DFT results

orthorhombic Ba2In2O5 (barium indium oxide) (space group Ima2), neutral indium vacancy (V_In) (6-fold site), 36-atom cell
functional: DFT (PBEsol)
average outward displacement of the defect's nearest neighbors: 0.172 angstrom
max. displacement of host atoms: 0.329 angstrom

tetragonal Ag-Co-Al compound AgCoAl (space group I4mm), (110) facet, 8.2 Å film
functional: DFT (PBEsol)
average nearest-neighbor distance ⟨d_NN⟩: 2.442 angstrom
film thickness t from the outermost nuclear positions: 6.305 angstrom
minimum interatomic distance: 2.282 angstrom

tetragonal ordered Mg0.5Cd0.5Se (space group I-42d), (110) facet, 17.0 Å film
functional: DFT (PBEsol)
surface energy γ: 0.4 J m⁻²

GeSb2Se2Te2 (space group R3m), sheet, 2 layers
functional: rev-vdW-DF2
average nearest-neighbor distance ⟨d_NN⟩: 2.872 angstrom
thickness between the outermost atoms: 24.16 angstrom
average spacing between adjacent layers: 13.45 angstrom

tetragonal Mn-Ni-Co-Pd compound MnNiCo2Pd12 (space group I4/mmm)
functional: r2SCAN meta-GGA
magnetic moment per atom: 0.8 μB per atom

trigonal HfW5N6 (hafnium tungsten nitride) (space group P-31m), (10-10) facet, 8.6 Å film
functional: DFT (PBE)
surface energy γ: 2.3 J m⁻²

orthorhombic TaNbAsP (space group Imm2), (010) facet, 5.2 Å film
functional: rev-vdW-DF2
remark: doubtful: it includes the strain energy of another functional's geometry
surface energy γ: 2.8 J m⁻²

rock-salt TaC (space group Fm-3m), (110) facet, 7.8 Å film
functional: r²SCAN+D3(BJ)
surface energy γ: 4.0 J m⁻²
experiment: TaC (phase not stated): mean surface energy 1.29 J/m² (1373 K)

tetragonal FeTe, 2D sheet, 3 layers
functional: DFT (PBE)
magnetic moment per atom: 1.0 μB per atom

B2 NiAl (space group Pm-3m), (110) facet, 10.2 Å film
functional: DFT (PBEsol)
remark: doubtful: it includes the strain energy of another functional's geometry
surface energy γ: 1.8 J m⁻²

α-Rh2O3
functional: PET-OMat-S+D3(BJ) (machine-learned potential)
atomic volume: 11 Å3/atom

orthorhombic ordered Sn0.5Si0.5 (space group Pmma), (100) facet, 4.3 Å film, hydrogen-capped
functional: DFT (PBE)
surface energy γ relative to the bulk crystal and gas-phase H2: 0.251 J m⁻²

orthorhombic Mg3SbAs (space group Cmme)
functional: DFT (PBEsol)
remark: doubtful: the cell and its end members may not have kept one structure
energy of mixing ΔE_mix (reference states: Mg3As2 and Mg3Sb2, both in space group Pn-3m): 4.200 meV/atom

trigonal AlBN2 (space group P3m1)
functional: DFT (PBE)
calculated band-gap energy: 4.2 eV

orthorhombic WVS4 (tungsten vanadium sulfide) (space group Amm2), neutral sulfur on the tungsten site (S_W), under -3% of biaxial strain in the (10-10) plane, 24-atom cell
functional: PBE+D3(BJ)
remark: doubtful
total spin moment per cell: 1.975 Bohr magnetons

orthorhombic SiO2 (space group Pna21), (010) facet, 7.1 Å film
functional: r2SCAN meta-GGA
ionization potential: 8.2 eV
experiment: SiO2 (amorphous): ionisation energy 9.4 eV

HfZr2TiO8 (space group I-4), La substituting for Zr (4-fold site), 1 in 8
functional: WC
remark: doubtful: the moment doesn't fit the electron count, so bands are partly filled on this k-mesh
calculated width of the largest electronic gap close to E_F: 3.354 eV
calculated energy gap between occupied and unoccupied states: 0.000 eV

Ru4GeSi3 (space group R3), neutral Ru vacancy (next to 1 Ge, 6 Ru and 6 Si), 32-atom cell, from the pure elements
functional: PET-OMAD-S (machine-learned potential)
E_form: 1.3 eV

hexagonal Th-Ni-In compound ThNiIn (space group P-62m), platinum atom occupying a nickel lattice site (Pt_Ni) (next to 3 In and 6 Th), 16.7% Pt
functional: r2SCAN meta-GGA
electronic density of states near the Fermi level (within about 0.4 eV): 0.548 states/eV per atom

trigonal Sn3SSeTe (space group P3m1)
functional: DFT (PBEsol)
atomic volume: 27 Å3/atom

α-Bi2SeO5, germanium atom occupying a bismuth lattice site (Ge_Bi) (3-fold site), 1 in 8
functional: DFT-LDA
calculated width of the largest electronic gap close to E_F: 1.327 eV
calculated energy gap between occupied and unoccupied states: 0.321 eV

NaRhO2 (space group R-3m)
functional: DFT (PBE)
static ε_r: 11

SiS2-type BeBr2, neutral xenon at an interstitial site (Xe_i), 30-atom cell, Be-rich
functional: r2SCAN meta-GGA
remark: doubtful: it includes the strain energy of another functional's geometry
E_form: 2.4 eV

hexagonal Ni-Sn compound Ni3Sn (space group P63/mmc), (0001) facet, 8.4 Å film
functional: DFT-LDA
remark: doubtful
electronic density of states near the Fermi level (within about 0.2 eV): 0.907 states/eV per atom

Hf3TiC4 (space group Cmmm), neutral Hf vacancy (site 1 of 2), 32-atom cell
functional: DFT (PBE)
electronic density of states near the Fermi level (within about 0.4 eV): 0.276 states/eV per atom

tetragonal Pd-Cu-In compound PdCuIn4 (space group I422)
functional: DFT (PBE)
atomic volume: 21 Å3/atom

monoclinic ordered Ge0.5Si0.5O2 (space group P21), (100) facet, 13.2 Å film
functional: HSE06@PBE
EA: 4.9 eV

rhombohedral ordered Ga0.6Al0.4As (space group R3m), (11-20) facet, 4.1 Å film
functional: DFT (PBE)
EA: 3.6 eV

HgSe (mercury selenide), (110)-cut slab, about 9 Å thick
functional: DFT (PBEsol)
calculated band-gap energy: 0.5 eV

LaYNb2O8 (space group C2)
functional: MACE-MPA-0+D3(BJ) (machine-learned potential)
formation energy from the elements: -3.3 eV atom⁻¹

orthorhombic PdNiSi2 (palladium nickel silicide) (space group Pmn21), (010) facet, 21.5 Å film
functional: vdW-DF2
remark: doubtful: it includes the strain energy of another functional's geometry
surface energy γ: 1.1 J m⁻²

trigonal ordered Sc0.5In0.5N (space group P3m1), neutral scandium on the indium site (Sc_In), 36-atom cell, from the pure elements
functional: DFT (PBEsol)
E_form: -3.7 eV